| Compound | Space group | Case | Functional | Remark | Result |
|---|---|---|---|---|---|
| reaction Ni(iPr-amd)2* → Ni(CH3CH(CH3)NC(CH3)NC(CH3)CH3)(iPr-amd)* + H* on Al/Ni-terminated NiAl(110) precovered with 8.5 H per nm² | - | 1.64 nm² cell, iPr-amd: N,N'-diisopropylacetamidinate | rev-vdW-DF2 | this method missed its lab check on clean surfaces' barriers; the barrier may be far too high, as the path may not begin at the reactant's lowest pose; the surface itself rearranges; the clean surface was searched harder than the layer | ΔETS relative to the clean surface (gas-phase reference for both) 0.14 eV |
| diffusion of the Si self-interstitial along the coincidence interface of tetragonal MoSi2(110) with N-terminated TiN(111) | - | matched at 4:9 surface cells, rotated by 0.1°, TiN strained by 0.9% and 0.6% | DFT-PBEsol | the same calculation in r2SCAN missed its lab check; an idealized interface | migration barrier in the easiest direction minus the bulk's, plus the segregation energy -4.93 eV |
| diamond cubic Si | Fd-3m | interstitial Re, charge 0, spin 1/2, about D2 symmetry, nucleus: Si with 4 Si at 2.35 to 2.36 Å, 4.5 Å from the atom with the most spin, mean of 4 alike, the lower in axial coupling's size of 2 such | r2SCAN on HSE06 geometries | the isotropic part lacks core polarization | A_iso(²⁹Si) -9.30 MHz; axial component b of the ²⁹Si hyperfine tensor (A∥ = a + 2b) -0.49 MHz |
| diamond-cubic germanium | Fd-3m, No. 227 | defect pair of a substitutional Sb dopant and the vacancy, at the measured lattice, charge -1, spin 1, about C3v symmetry, nucleus: Sb with 3 Ge at 2.66 Å, part of the defect, 3.36 Å from the atom with the most spin | PBEsol on HSE06 geometries | the ground state is unsure; probably depends on the cell's size | ¹²¹Sb nuclear quadrupole coupling constant 65.7 MHz; local spin population from Voronoi analysis 0.015 electrons |
| Ru(acac)2(CO)2 adsorbed on Ru(10-15) precovered with 5.9 NH per nm² | - | 1.69 nm² cell, acac: acetylacetonate | optB88-vdW//rev-vdW-DF2 | the same calculation in rev-vdW-DF2 missed its lab check on clean surfaces; an adsorbed state may be short-lived; the search may have missed a lower arrangement of the layer | change in adsorbate binding energy from the clean surface (positive = weakened, negative = strengthened) 1.15 eV |
| clean (110) surface of molybdenum | - | band of the Al-C stretch of CH3 bonded to Al and Mo (mixed with the Mo-C stretch of CH3 bonded to Al and Mo; one mode per cell) at the reacting site after the step AlMe3 → AlMe2* + Me*, 1.1 nm² cell | DFT-PBEsol | the product may have lower forms | mean bond distance of the stretching bonds 2.108 Å |
| bare Al(111) | - | reaction WF5* → WF4* + F* (further dissociation; following WF6 → WF5* + F*; the grafted W is bonded to four Al of the surface), 1.10 nm² cell | rev-vdW-DF2//r2SCAN+rVV10 | not checked against measurements; the starting surface has a lower form | activation energy from the start of the reaction path 0.08 eV; reverse reaction barrier 0.15 eV |
| OH-terminated amorphous InGaZnO4 (6.9 OH nm⁻²) | - | band of the bend of OH bonded to Al and In (the higher in wavenumber of 2 such; one mode per cell) at the reacting site after the step O-AlCl2* + H2O → O-AlCl(OH)* + HCl (earlier: AlCl3 monomer binds at O-H and loses Cl as HCl), 1.2 nm² cell | DFT-PBEsol | not checked against measurements; one small patch, and a learned potential made the glass; the product may have lower forms; rough, from few k-points | IR band intensity per simulation cell (sum over both field directions parallel to the surface) 66 km/mol |